Fe3Co3Si2 (R3m, no. 160), (11-20) facet by DFT (r2SCAN) => E_surf 2.4 J m-2
GaAl4Sb5 (Imm2) by strained cells' stresses (r2SCAN+rVV10) => longitudinal elastic stiffness given to AMSET 101 GPa